Calculated properties

[LDA on r2SCAN+rVV10 geometries] free-standing Hf0.5Zr0.5O2 slab (parent phase: non-polar orthorhombic Pbcn, orientation: (100), cation layers: 6), indexed on a 4.9 × 5.7 × 5.2 Å cell, Hf and Zr in alternate planes, with 1 × (O replaced by NH) on each face per 30 Å² cell (remark: not checked against measurements; the bare film is only metastable; it may have no barrier to the lower form; only metastable): energy of reaction of the bare film with NH3 to release H2O, per O replaced by NH (exothermic if negative) = 1.160 eV
[LDA on r2SCAN+rVV10 geometries] free-standing ZrO2 slab (parent phase: non-polar orthorhombic Pbcn, orientation: (111), cation layers: 5), indexed on a 5.0 × 5.6 × 5.2 Å cell, with 2 × (O replaced by 2 F) on each face per 48 Å² cell (remark: not checked against measurements; the Pbcn crystal isn't quite a minimum; the bare film is only metastable): reaction energy relative to the bare film per O replaced by 2 F, consuming HF and releasing H2O (negative if favorable) = -2.504 eV
[r2SCAN on r2SCAN+rVV10 geometries] vacuum-separated HfO2 (101) slab containing 8 cation planes and constructed from the non-centrosymmetric orthorhombic structure (space group Pca2_1), polar axis c, with 3 HF taken up on each face per 36 Å² cell (remark: not checked against measurements; includes the effect of the field from its faces' net charge; the bare film is only metastable; it may have no barrier to the lower form; only metastable): adsorption energy per HF relative to the bare film (negative if favorable) = -2.110 eV
[r2SCAN on r2SCAN+rVV10 geometries] a free-standing (110) film of 10 cation layers cut from rock salt (Fm-3m) GaN, 2×2 cell, with 5 H2O taken up on each face per 50 Å² cell (remark: the same calculation in r2SCAN+rVV10 missed its lab check; the bare film is only metastable): adsorption energy per H2O relative to the bare film (negative if favorable) = -2.845 eV